Calculated properties

PBE0-D3(BJ)//ωB97X-D3(BJ) predicts that the gas-phase dissociative electron attachment e⁻ + TiMeCl → TiMe⁻ + Cl (remark: not checked against measurements) has a 0 K thermochemical threshold energy of 4.28 eV. HISS gives oxygen interstitial (O_i) in amorphous In-Ga oxide with In:Ga = 1:5 (at a site where it rests at charge 0 as a peroxide ion, with O bonded to Ga at 1.94 Å, Ga at 1.95 Å, and O bonded to Ga at 1.94 Å, Fermi level at the conduction band minimum, against ½O2) (remark: a learned potential made the glass; not checked against measurements, and a related check on crystals missed; one site in one model) a ΔE_f (charge 0) of 1.17 eV. r2SCAN gives a Zn atom (bonded to 4 O; 3.76 Å from the defect) at an O vacancy holding one H (charge -1; as H on metal; the missing O was bonded to 3 In and 1 Ga; nearest metals Ga at 2.0 Å, Ga at 2.2 Å, In at 2.3 Å, In at 2.3 Å and In at 2.9 Å) in amorphous InGaZnO4 (remark: such values missed their lab check; a learned potential made the glass; metals trap two of the electrons, and in HSE06 such forms are almost never as stable as charge +1; includes a lasting rearrangement of the glass) a nuclear quadrupole coupling constant C_Q of ⁶⁷Zn of -10.8 MHz and an electric field gradient asymmetry parameter of 0.68. PBEsol predicts that wurtzite Al0.75Sc0.25N:Zr with 6.25% cation-site substitution and 2.08% of cation sites vacant for charge compensation ((0001) film, -2% biaxial strain, one Al32Sc12Zr3N48 SQS) (remark: not checked against measurements) has a stiffened longitudinal acoustic velocity along c of 8.57 km/s. RPBE//rev-vdW-DF2 gives cyclo[CCHCHCHCH]* on Ni-terminated δ-Ni2Si(100) (b < a < c setting) (remark: the same calculation in rev-vdW-DF2 missed its lab check) an E_f (vs. CH4(g), H2(g)) of 6.96 eV. r²SCAN+rVV10 predicts that the removal of one surface atom as H2O(g) on initially bare monoclinic HfO2(-111), after adsorbing 6.9 HCl per nm² (1.31 nm² cell) (remark: not checked against measurements; a rebuilt layer, which a real surface needn't reach; an upper bound) has a lowest-energy removal cost among the sites examined, any ligands taken off the surface of 1.40 eV. harmonic transition-state theory on rev-vdW-DF2 predicts that the reaction Ir(C2H4)(acac)* → Ir(acac)* + C2H4* on Ir(211) (acac: acetylacetonate) (remark: this method missed its lab check on barriers; DFT didn't follow the whole path) has a lg(k_fwd/s⁻¹) at 200 °C of 9.9, a lg(k_fwd/s⁻¹) at 300 °C of 10.4, a lg(k_fwd/s⁻¹) at 400 °C of 10.7 and a log10 of the reverse rate coefficient in s⁻¹ per surface site at 300 °C, for unit coverages of the reacting species of 7.5. transition-state theory on r²SCAN+rVV10 predicts that the etch step *NH2 + *NH → *N + NH3(g) (NH3 forming from NH2 and a neighbouring NH; once the site has reacted with 3 HCl) on bare β-Si3N4(0001) (1.50 nm² cell) (remark: not checked against measurements; the initial surface may have a lower form; the products lie above the transition state; the surface is metastable, as it has a lower form) has a base-10 logarithm of the rate constant over the barrier, in s⁻¹, at 25 °C of -3.4, a base-10 logarithm of the rate constant over the barrier, in s⁻¹, at 250 °C of 3.8 and a base-10 logarithm of the rate constant over the barrier, in s⁻¹, at 600 °C of 7.6.